formula, space group, case, theory, remark, result
monoclinic Sr₃Ga₂As₄, "C2/c, #15", temperature: 300, DFT-r2SCAN, -, "highest principal lattice thermal conductivity (LTC) at 300 K from an r2SCAN phonon BTE calculation 1.71 W m-1 K-1; direction-averaged phonon thermal conductivity of the isotopically pure crystal at 300 K from the Boltzmann transport equation with r2SCAN 1.55 W m-1 K-1; four-phonon scattering fraction for heat-carrying modes at 300 K from the Boltzmann transport equation with r2SCAN 10.0 %; Λ at κ_cum/κL = 0.5 (r2SCAN phonon BTE, 300 K) 30.5 nm; BTE-calculated LTC along the a axis at 300 K using r2SCAN 1.55 W m-1 K-1; b-axis κl at T = 300 K obtained by solving the BTE with the r²SCAN functional 1.71 W m-1 K-1"
orthorhombic Rb₂Zn₅As₄, "Cmcm, #63", temperature: 300, DFT-r2SCAN, -, "highest principal lattice thermal conductivity (LTC) at 300 K from an r2SCAN phonon BTE calculation 1.64 W m-1 K-1; direction-averaged phonon thermal conductivity of the isotopically pure crystal at 300 K from the Boltzmann transport equation with r2SCAN 1.45 W m-1 K-1; four-phonon scattering fraction for heat-carrying modes at 300 K from the Boltzmann transport equation with r2SCAN 7.0 %; Λ at κ_cum/κL = 0.5 (r2SCAN phonon BTE, 300 K) 25.8 nm; BTE-calculated LTC along the a axis at 300 K using r2SCAN 1.64 W m-1 K-1; b-axis κl at T = 300 K obtained by solving the BTE with the r²SCAN functional 1.10 W m-1 K-1"
tetragonal NdMn₄Si₂, "P4₂/mnm, #136", temperature: 300, DFT-r2SCAN, "without scattering by electrons or spins; metallic, and in good metals electrons carry most of the heat; the lattice part leaves out scattering by electrons, so may be too high", highest principal lattice thermal conductivity (LTC) at 300 K from an r2SCAN phonon BTE calculation 10.06 W m-1 K-1; direction-averaged phonon thermal conductivity of the isotopically pure crystal at 300 K from the Boltzmann transport equation with r2SCAN 8.23 W m-1 K-1; BTE-calculated LTC along the a axis at 300 K using r2SCAN 7.06 W m-1 K-1; b-axis κl at T = 300 K obtained by solving the BTE with the r²SCAN functional 7.06 W m-1 K-1; lattice thermal conductivity κL in the c direction at 300 K from the phonon BTE with the r2SCAN functional 10.06 W m-1 K-1
orthorhombic Y₂Te₃, "Fddd, #70", temperature: 300, r2SCAN+rVV10, -, "highest principal lattice thermal conductivity (LTC) at 300 K from an r2SCAN phonon BTE calculation 3.11 W m-1 K-1; direction-averaged phonon thermal conductivity of the isotopically pure crystal at 300 K from the Boltzmann transport equation with r2SCAN 2.92 W m-1 K-1; four-phonon scattering fraction for heat-carrying modes at 300 K from the Boltzmann transport equation with r2SCAN 5.4 %; Λ at κ_cum/κL = 0.5 (r2SCAN phonon BTE, 300 K) 73.5 nm; BTE-calculated LTC along the a axis at 300 K using r2SCAN 2.81 W m-1 K-1; b-axis κl at T = 300 K obtained by solving the BTE with the r²SCAN functional 3.11 W m-1 K-1"